First-principles data

formula  symmetry  system  functional  density of electronic states g(E) within roughly 0.4 eV on either side of the Fermi level [states/eV per atom]
trigonal Pd5NiTe6  P-3m1, #164  uniaxially strained by -2.25% along [0001], zero transverse strain  WC  0.571